Rb3K2AuSb2 (R-3m); r2SCAN+rVV10 shifted to the HSE06 gap; calculated absorption edge offset above E$_{g}$ 0.48 eV; photon energy at which the direct absorption coefficient reaches 10 μm⁻¹ 2.30 eV; α at 589 nm (direct transitions only) 1.5 per μm; ideal solar cell efficiency η (thickness L = 0.5 μm, direct absorption) 16.4 %